* CaPu₂B₁₀O₁₉ in C2, No. 5: r2SCAN+U magnetic moment on the plutonium atom 4.34 μB